Computed values

We ran band alignment (HSE06, as a correction to r2SCAN) on the (010) surface plane of Cd(OH)F (cadmium hydroxyfluoride) (space group P212121) (against: Si) (remark: edges about 1.0 eV higher on a face of like energy) and found that its HSE06 conduction band offset relative to silicon is -0.03 eV, its HSE06 valence band offset Ev(Si) − Ev(material) is 2.69 eV and its HSE06 carrier barrier min(ΔEc, ΔEv) from Si is -0.03 eV.